{"formula": "Dy-substituted polar orthorhombic ZrO2 with Dy on 12.5% of cation sites and 3.12% of the O sites vacant to compensate it", "case": "unstressed, one Zr28Dy4O62 special quasi-random structure, single-domain, long axis labelled 1, positive 3 along the polarization relative to the fluorite parent phase", "xc": "DFT (LDA)", "remark": "not checked against measurements; a more distorted form of the stress-free polar phase is lower", "elastic constant C44 [GPa]": 67, "elastic constant C55 [GPa]": 68, "elastic constant C66 [GPa]": 100}
{"formula": "polar orthorhombic (Pca21) Hf0.5Zr0.5O2 with Se on 3.12% of the anion sites", "case": "unstressed, one Hf16Zr16O62Se2 special quasi-random structure, single-domain, long axis labelled 1, positive 3 along the polarization relative to the fluorite parent phase", "xc": "DFT (r2SCAN)", "remark": "not checked against measurements", "elastic constant C44 [GPa]": 60, "elastic constant C55 [GPa]": 84, "elastic constant C66 [GPa]": 122}